Gd2Ru3Ir2Ga9 (space group I4/mmm); r²SCAN; magnetic moment per atom: 1.00 μB per atom